Simulation summary

CoRh in Amm2, on the lattice of FeCo; HSE12 (remark: doubtful: it relaxed to a cell whose proportions differ from the given one's by over 8%); calculated band gap: 0.0 eV